1. La3YAu4 intermetallic [P4/mmm]: r2SCAN Fermi-level density of states 0.74 per eV per atom
2. Fe3Pd12Cu intermetallic [P4/mmm]: r2SCAN Fermi-level density of states 0.70 per eV per atom
3. Y5Ga2Sb [I4/mcm]: r2SCAN Fermi-level density of states 0.74 per eV per atom
4. niobium gallium germanide (Nb6GaGe) [Pm-3]: r2SCAN Fermi-level density of states 1.47 per eV per atom
5. Sc3MnGa3 intermetallic [C2/m]: r2SCAN Fermi-level density of states 0.48 per eV per atom
6. La4AsPTe2 [P2/m]: r2SCAN+rVV10 Fermi-level density of states 0.44 per eV per atom
7. FePd4Pt3 intermetallic [Pmmn]: r2SCAN Fermi-level density of states 0.79 per eV per atom
8. La6IrZn5 intermetallic [Cmmm]: r2SCAN Fermi-level density of states 0.75 per eV per atom
9. TiNbAuZn intermetallic [Pmmm]: r2SCAN Fermi-level density of states 0.71 per eV per atom
10. Ba2LaAu6 [P6/mmm]: r2SCAN Fermi-level density of states 0.59 per eV per atom
11. ZrPd12In3 intermetallic [P4/mmm]: r2SCAN Fermi-level density of states 0.56 per eV per atom
12. Ho2OsB6 [Pbam]: r2SCAN Fermi-level density of states 0.068 per eV per atom
13. Hf2RhIr intermetallic [Cmcm]: r2SCAN Fermi-level density of states 0.32 per eV per atom
14. NiPt4Zn5 intermetallic [P4/mmm]: r2SCAN Fermi-level density of states 0.24 per eV per atom
15. SrPdGe2Si [I4mm]: r2SCAN Fermi-level density of states 0.34 per eV per atom
16. MoIrPt intermetallic [Imm2]: r2SCAN Fermi-level density of states 0.61 per eV per atom
17. copper cobalt palladium selenide (Cu2Co3PdSe8) [R3m]: r2SCAN Fermi-level density of states 0.52 per eV per atom
18. lanthanum manganese telluride (La6MnTe2) [P-62m]: r2SCAN+rVV10 Fermi-level density of states 0.91 per eV per atom
19. Ag2Au2Zn3 intermetallic [C2/m]: r2SCAN Fermi-level density of states 0.26 per eV per atom
20. lanthanum platinum copper arsenide (La2Pt3CuAs4) [P-4m2]: r2SCAN Fermi-level density of states 0.26 per eV per atom
21. Y5Rh4Zn [P4/mmm]: r2SCAN Fermi-level density of states 0.46 per eV per atom
22. ScHf2Co9 intermetallic [R-3m]: r2SCAN Fermi-level density of states 0.98 per eV per atom
23. Ba3InBi intermetallic [C2/m]: r2SCAN+rVV10 Fermi-level density of states 0.84 per eV per atom
24. ScPtGa2 intermetallic [Cmcm]: r2SCAN Fermi-level density of states 0.35 per eV per atom
25. C15 Os2Np: r2SCAN Fermi-level density of states 1.06 per eV per atom
26. CaCo2Si [R-3m]: r2SCAN Fermi-level density of states 0.30 per eV per atom
27. CaCoIn6 intermetallic [P4/mmm]: r2SCAN Fermi-level density of states 0.46 per eV per atom
28. Ti2RuIr intermetallic [P4/mmm]: r2SCAN Fermi-level density of states 0.67 per eV per atom
29. ScCo4Zn8 intermetallic [I4/mmm]: r2SCAN Fermi-level density of states 0.41 per eV per atom
30. Ti2Rh3Sn intermetallic [P-3m1]: r2SCAN Fermi-level density of states 0.73 per eV per atom
31. MgAl5 intermetallic [P-6m2]: r2SCAN Fermi-level density of states 0.34 per eV per atom
32. Zr5Si2P2 [Cmce]: r2SCAN Fermi-level density of states 0.29 per eV per atom